DFT results

Ir$_2$Yb (space group No. 227), neutral ytterbium antisite on the iridium site ($\mathrm{Yb_{Ir}}$), 24-atom supercell by PBEsol -> DOS near E$_F$ (about ±0.4 eV) 0.698 states/eV per atom
PtNiCu2 (space group I-4m2), neutral Cu vacancy (site 1 of 2), 32-atom cell by PBEsol -> DOS near E$_F$ (about ±0.4 eV) 1.189 states/eV per atom, spin polarisation of the electronic states near the Fermi level -16.69 %, total magnetization of the cell 2.887 μ_B, largest on-site spin moment 0.342 μ_B